## trigonal LiNiBi2 in P-3m1
r2SCAN results
volume: 21.8 Å³/atom

## AuSn2 in Pbca
r2SCAN+rVV10 results
density: 9.95 g/cm³
energy above competing phases: -3 meV/atom
cohesive energy: 3.69 eV/atom
states at Fermi level: 0.29 per eV per atom
experiment: density = 10.168 g/cm³ (296.9 K, specific gravity of alloy at this composition)

## tetragonal TiTcGa in I4mm, (110)-oriented surface
r2SCAN results
work function: 4.65 eV

## Nb3AsTe3 in P63/m, (10-10) surface
r2SCAN+rVV10 results
work function: 4.93 eV